Within DFT-LDA, α-elemental iron is found to have a density of states within about 0.4 eV of the Fermi level of 0.995 states/eV per atom, a spin polarisation near the Fermi level of 28.59 % and a largest spin moment on one atom of 2.130 μB. Experimentally, Fe (Im-3m) has an ordered moment of 2.18 μB (for Fe, net of 3d and 4s parts, neutron diffraction).